ωB97M-V//r2SCAN+rVV10 predicts that the reaction Al* + 3 F* + 2 CH4(g) → Al vacancy + AlF(CH3)2(g) + 2 HF(g) at a top Al atom (originally bonded to 3 F and 3 O) on fluorinated α-Al₂O₃(0001), θ(F) = 10.2 nm⁻² (with surface reconstruction, 1.37 nm² surface cell) (remark: r2SCAN+rVV10 missed its lab check on which materials etch; the starting site has a lower form; the surface has many rebuilt forms, and lower ones may exist) has an energy of the overall reaction per atom removed of 8.25 eV.

RPBE//r2SCAN+rVV10 predicts that the reaction Hf* + 4 F* + 4 Al(CH3)3(g) → Hf vacancy + Hf(CH3)4(g) + 4 AlF(CH3)2(g) at a top Hf atom (originally bonded to 6 F) on HfF₄ (100) (A = 1.52 nm² per surface cell) (remark: r2SCAN+rVV10 missed its lab check on which materials etch) has an energy of the overall reaction per atom removed of 2.12 eV.

rev-vdW-DF2//r2SCAN+rVV10 predicts that the reaction Al* + 3 F* + 3 SiBr4(g) → Al vacancy + AlBr3(g) + 3 SiFBr3(g) at a top Al atom (originally bonded to 5 F) on amorphous AlF3 (1.39 nm² cell) (remark: r2SCAN+rVV10 missed its lab check on which materials etch; one site of one small amorphous model) has an energy of the overall reaction per atom removed of 2.98 eV.

RPBE//r2SCAN+rVV10 predicts that the reaction Zr* + 4 F* + 4 Hacac(g) → Zr vacancy + Zr(acac)4(g) + 4 HF(g) at a top Zr atom (originally bonded to 6 F) on β-ZrF₄ (-111) facet (A = 1.80 nm² per surface cell) (remark: r2SCAN+rVV10 missed its lab check on which materials etch) has an energy of the overall reaction per atom removed of 2.50 eV.

r2SCAN+rVV10 gives the reaction Hf* + 4 F* + CF3COOH(g) → Hf vacancy + HfF3(CF3COO)(g) + HF(g) at a top Hf atom (originally bonded to 6 F) on HfF4(100) (1.52 nm² cell) (remark: this method missed its lab check on which materials etch) an energy of the overall reaction per atom removed of 3.89 eV.

rev-vdW-DF2//r2SCAN+rVV10 gives the reaction Hf* + 4 F* + Zn(C2H5)2(g) → Hf vacancy + HfF3(C2H5)(g) + ZnF(C2H5)(g) at a top Hf atom (originally bonded to 5 F and 1 O) on amorphous HfO₂ with 6.7 F/nm² (A = 1.19 nm² per surface cell) (remark: r2SCAN+rVV10 missed its lab check on which materials etch; one patch of a glass that a learned potential made; the surface is metastable, as it has a lower form) an energy of the overall reaction per atom removed of 4.41 eV.